Crystal	Symmetry	Case	Theory	Remark	Result
Mg2SnGeN4	Pmn21	Au substituting for Mg, 1 in 8	r²SCAN	-	net spin moment of the cell 1 μB; largest spin moment on one atom 0.272 μB
RbCuO2(100) surface	Cmcm	4.9-Å-thick slab	LDA	doubtful: it includes the strain energy of another functional's geometry	surface energy 0.24 J/m2
Ca3UO6	R-3	neutral interstitial H (H_i), vs. pure elements, 40 atoms/cell	PBEsol	-	formation energy 0.41 eV
K2Na2ThO4	C2/m	-	r²SCAN	-	volume 18.6 Å³/atom